DFT results

orthorhombic ZrTa2Si6 [C222] was studied in r2SCAN, where its a-axis length equals 4.868 Å, its b lattice parameter equals 8.363 Å, its unit cell dimension c equals 6.661 Å, its density equals 7.612 g/cm^3, its mean NN distance equals 2.589 Å and its average nearest-neighbor distance around Ta (CN = 10) equals 2.732 Å.
Within B3LYP, tetragonal AlIn2GaAs4 [P-42m] is found to have a calculated VBM–CBM gap of 1.38 eV.